{"compound": "Sr2NiSbO6", "space_group": "I4/m", "method": "r2SCAN", "heat of formation [eV atom⁻¹]": -2.16}